{"compound": "ScPo(10-10) slab", "space_group": "P6_3/mmc, No. 194", "method": "r²SCAN+rVV10", "work function [eV]": 3.65}
{"compound": "Ba(BrO3)Br", "space_group": "Cmc2_1, No. 36", "method": "r²SCAN", "density [g/cm³]": 3.80, "cohesive energy [eV/atom]": 3.35}
{"compound": "BaLa4Y5", "space_group": "P6_3/mmc, No. 194", "system": "spin-paired calculation", "method": "PBE", "calculated band gap [eV]": 0.00}
{"compound": "SiGeO4 in the ITW zeolite structure with 1 –NH– links", "method": "The DFT code (rVV10)", "stiffness under even strain [GPa]": 12.9, "static permittivity": 4.43, "density [g/cm³]": 2.60}
{"compound": "Tb2Ni2PbSb", "space_group": "P-4m2", "method": "r²SCAN", "remark": "4f levels left out", "calculated band gap [eV]": 0.00}
{"compound": "BaHF", "space_group": "F-43m, No. 216", "method": "vdW-DF-cx", "net moment [μB per atom]": 0.00}
{"compound": "EuPb2Bi2", "space_group": "P-3m1", "method": "r²SCAN+rVV10", "density [g/cm³]": 8.99, "cohesive energy [eV/atom]": 3.13, "states at Fermi level [per eV per atom]": 0.142}
{"compound": "vacancy-ordered double perovskite Cs2SnCl6", "space_group": "Fm-3m, No. 225", "method": "r²SCAN+rVV10", "net moment [μB per atom]": 0.00}
{"compound": "Tl3VSe4", "space_group": "I-43m, No. 217", "method": "r²SCAN", "electronic permittivity by r2SCAN": 8.61}
{"compound": "double perovskite Cs2NaScBr6", "method": "r²SCAN+rVV10", "volume [Å³ per atom]": 33.1}
{"compound": "γ-CuI", "method": "DD-RSH-CAM with spin-orbit coupling", "calculated band gap [eV]": 3.60, "measured": "band gap = 3.1 eV (approximate value)"}
{"compound": "cation-initiated AlInAs2 on GaInSb2 under +0% strain", "method": "LDA", "remark": "positive if it keeps its carrier in the second material", "valence band offset [eV]": 0.362, "conduction band offset [eV]": -0.0235}